Simulation summary

Calculations on Sc3MgC (Pmmm) with r2SCAN yield a resistivity × MFP, worst axis of 104 ×10⁻¹⁶ Ω m².
With r2SCAN, we obtain for CePtAl (#62) a resistivity × MFP, worst axis of 30.2 ×10⁻¹⁶ Ω m² and a current spin polarisation P of -17 %.
With r2SCAN, we obtain for Mg14CuGa (#187) a resistivity × MFP, worst axis of 16.7 ×10⁻¹⁶ Ω m².
With r2SCAN, we obtain for SrPd3B (#107) a resistivity × MFP, worst axis of 22.2 ×10⁻¹⁶ Ω m².
With r2SCAN, we obtain for Mn2Ge (Pnma) a resistivity × MFP, worst axis of 24.8 ×10⁻¹⁶ Ω m².
With r2SCAN+rVV10, we obtain for Sc5Bi4Te (I4/m) a resistivity × MFP, worst axis of 31.7 ×10⁻¹⁶ Ω m².
Calculations on Sr2Zn4Sn3Bi (P-4m2) with r2SCAN yield a resistivity × MFP, worst axis of 187 ×10⁻¹⁶ Ω m².
With r2SCAN, we obtain for Ba2Ag3ZnAl4 (P-4m2) a resistivity × MFP, worst axis of 25.4 ×10⁻¹⁶ Ω m².